* amorphous HfO₂ with 6.7 × 10¹⁴ F atoms/cm², reaction [C2H6N]* + MoO2Cl2 → Cl* + [C2H6N]MoO2Cl at a full inhibitor layer of (dimethylamino)trimethylsilane (bound by SiMe3(NMe2) + F* → C2H6N* + SiC3H9F; 2.5 per nm²), 1.19 nm² cell: HSE06-D3(BJ)//r2SCAN+rVV10 (remark: not checked against measurements; from a constrained structure, not a true saddle; one patch of a glass that a learned potential made; the slab has a lower form) ETS relative to the separated reactants -0.16 eV, reaction barrier from the adsorbed state 1.22 eV
* TiN(100) (clean surface), reaction Ru(EtCp)(NC4H4) → C11H12NRu* + H* (by C-H scission, on the surface's metal atoms; Ru(EtCp)(NC4H4) = (ethylcyclopentadienyl)(pyrrolyl)ruthenium) at a full inhibitor layer of acetylacetone (enol) (bound by Hacac → C5H7O2* + ½ H2; 3.4 per nm²), 1.78 nm² cell: optB88-vdW//r2SCAN+rVV10 (remark: not checked against measurements; from a constrained structure, not a true saddle) ETS relative to the separated reactants 4.32 eV, transition-state energy difference between the inhibited and uninhibited surfaces (inhibited − uninhibited, each at its best site) 4.90 eV
* bare (111) face of copper, reaction [C6H6N]* + Ru(EtCp)2 → EtCp* + [C6H6N]Ru(EtCp) (Ru(EtCp)2 = bis(ethylcyclopentadienyl)ruthenium) at a full inhibitor layer of aniline (bound by aniline → C6H6N* + ½ H2; 5.4 per nm²), less one molecule per cell,, 1.48 nm² cell: optB88-vdW//r2SCAN+rVV10 (remark: not checked against measurements; a higher saddle may lie on the way; a surface atom is drawn up, over an unknown barrier; an inhibitor lifts off the surface, over an unknown barrier; from a constrained structure, not a true saddle; the products lie above the transition state) ETS relative to the separated reactants 2.70 eV
* amorphous SiO₂ surface bearing 4.1 OH groups per nm², reaction O-H* + Ir(acac)3 → O-Ir(acac)2* + Hacac (Ir(acac)3 = tris(acetylacetonato)iridium) at a full inhibitor layer of (dimethylamino)trimethylsilane (bound by SiMe3(NMe2) + H* → SiC3H9* + C2H7N; 2.8 per nm²), less one molecule per cell,, 1.45 nm² cell: optB88-vdW//r2SCAN+rVV10 (remark: not checked against measurements; from a constrained structure, not a true saddle; one patch of a glass that a learned potential made; the slab has a lower form; the top may be a constrained point on the way into the layer) ETS relative to the separated reactants 0.24 eV